DFT results

r²SCAN+U+rVV10 gives Mg2VCl6 (C2/m) a calculated VBM–CBM gap of 3.50 eV.

HSE06 gives a random alloy of V0.1Ti0.9O2 (Pnma) a calculated VBM–CBM gap of 2.91 eV.

HSE06 predicts that a chemically disordered alloy of AgIn$_{x}$Sc$_{1-x}$O$_{2}$ (x = 0.733) (R$\bar{3}$m) has a calculated VBM–CBM gap of 2.15 eV.

HSE06 predicts that a random alloy of Cd0.357Mg0.643SiAs2 (I-42d) has a calculated VBM–CBM gap of 1.78 eV.

r2SCAN predicts that TaSe$_{4}$ (P4/mcc) has a calculated VBM–CBM gap of 0.00 eV.

r²SCAN+rVV10 gives HfSnS3 (Pnma) a calculated VBM–CBM gap of 1.26 eV.

r²SCAN+rVV10 gives LiHgSI (Pmma) a calculated VBM–CBM gap of 2.58 eV.

r²SCAN+rVV10 gives Nb$_{3}$TeBr$_{4}$Cl$_{3}$ (P3m1) a calculated VBM–CBM gap of 0.92 eV.

HSE06 gives a random alloy of Y2.167Sc3.833WO12 (R-3) a calculated VBM–CBM gap of 4.72 eV.

HSE06 predicts that a random alloy of YNb0.65Ta0.35O4 (C2/c) has a calculated VBM–CBM gap of 5.28 eV.

HSE06 predicts that a chemically disordered alloy of Ba$_{x}$Sr$_{1-x}$Cu$_{2}$O$_{2}$ (x = 0.375) (I4$_{1}$/amd) has a calculated VBM–CBM gap of 2.93 eV.

HSE06 gives a chemically disordered alloy of Ga$_{x}$B$_{1-x}$N (x = 0.75) (P6$_{3}$mc) a calculated VBM–CBM gap of 3.63 eV.

HSE06 predicts that a chemically disordered alloy of Hf$_{x}$Zr$_{1-x}$O$_{2}$ (x = 0.5) (Pbca) has a calculated VBM–CBM gap of 5.58 eV.

HSE06 gives a chemically disordered alloy of In$_{x}$Ga$_{1-x}$Se (x = 0.896) (P$\bar{6}$m2) a calculated VBM–CBM gap of 1.21 eV.

r2SCAN gives Bi3In5S12 (C2/m) a calculated VBM–CBM gap of 1.65 eV.

HSE06 predicts that a random alloy of SrScTbS4 (Pnma) (remark: 4f levels left out) has a calculated VBM–CBM gap of 2.50 eV.

HSE06 gives a chemically disordered alloy of Hf$_{x}$Zr$_{1-x}$S$_{2}$ (x = 0.886) (P$\bar{3}$m1) a calculated VBM–CBM gap of 1.82 eV.

HSE06 predicts that a chemically disordered alloy of Cd$_{x}$Mg$_{1-x}$Te (x = 0.886) (F$\bar{4}$3m) has a calculated VBM–CBM gap of 1.76 eV.

HSE06 predicts that a random alloy of Mg0.756Zn0.244Se (F-43m) has a calculated VBM–CBM gap of 3.30 eV.

HSE06 gives a chemically disordered alloy of Zn$_{x}$Cd$_{1-x}$S (x = 0.491) (F$\bar{4}$3m) a calculated VBM–CBM gap of 2.57 eV.

HSE06 predicts that a random alloy of Ba1.3Ca0.7CuO3 (Immm) has a calculated VBM–CBM gap of 2.72 eV.

HSE06 predicts that a chemically disordered alloy of Pb$_{x}$Mg$_{1-x}$S (x = 0.636) (Fm$\bar{3}$m) has a calculated VBM–CBM gap of 1.82 eV.

r2SCAN predicts that InV$_{2}$O$_{5}$ (Cmcm) has a calculated VBM–CBM gap of 0.00 eV.

r2SCAN predicts that V$_{2}$S$_{3}$ (P2$_{1}$/m) has a calculated VBM–CBM gap of 0.22 eV.